O atom adsorbed on Rh(111) at a CO precoverage of 6.0 nm⁻², 1.01 nm² cell by RPBE//rev-vdW-DF2 (remark: the same calculation in rev-vdW-DF2 missed its lab check on clean surfaces) => formation energy (against H2O(g) and H2(g)) 0.96 eV, change in adsorption energy from the clean surface (positive if weaker) 0.35 eV